According to LDA, the (100) surface of Ba2Bi [I4/mmm] (5.2 Å film) (remark: doubtful: it includes the strain energy of another functional's geometry) has a surface energy of 0.60 J/m².